First-principles data

Calculations on the (001) surface of Ru5PdGa6 (space group Immm) (19.1 Å film) with DFT-r2SCAN yield an average nearest-neighbor distance of 2.565 Å, a film thickness t from the outermost nuclear positions of 17.22 Å and a shortest nearest-neighbor distance of 2.519 Å.

With optPBE-vdW, we obtain for a HgMgI2(11-20) slab (space group R-3m) (d_slab = 12.3 Å) a calculated minimum direct energy gap of 1.681 eV.